First-principles data

Calculations on tetragonal Zr2Ni(211)/trirutile ZnSb2O6(100) with r2SCAN+rVV10 yield a shortest interatomic distance across the interface of 1.95 Å and an interface dipole potential step ΔV of -2.08 eV.
Calculations on Fm-3m NbN(100) on P-3m1 CaCd2Sb2(0001) with r2SCAN+rVV10 yield a shortest interatomic distance across the interface of 2.40 Å and an interface dipole potential step ΔV of -0.49 eV.
With r2SCAN+rVV10, we obtain for bcc Cr(100)/orthorhombic PdSe2(001) a shortest interatomic distance across the interface of 2.49 Å and an interface dipole potential step ΔV of -1.07 eV.
Calculations on P-3m1 Sb2Te(0001) on P-3m1 Hf2N2S(0001) with r2SCAN+rVV10 yield a shortest interatomic distance across the interface of 3.08 Å and an interface dipole potential step ΔV of -0.44 eV.